First-principles data

| crystal | theory | remark | lg(k_fwd/s⁻¹) at 200 °C | lg(k_fwd/s⁻¹) at 300 °C | lg(k_fwd/s⁻¹) at 400 °C | log10 of the backward rate constant in site⁻¹ s⁻¹ at 300 °C and unit coverages | base-10 logarithm of the reactive sticking coefficient at 300 °C |
|---|---|---|---|---|---|---|---|
| reaction Ti(N(CH3)2)2Cl2* → Ti(N(CH3)2)Cl2* + N(CH3)2* on Al-terminated γ-TiAl(110) | harmonic transition-state theory on optB88-vdW//rev-vdW-DF2 | the same calculation in rev-vdW-DF2 missed its lab check on barriers | 6.9 | 8.1 | 8.9 | 6.6 | 0.0 |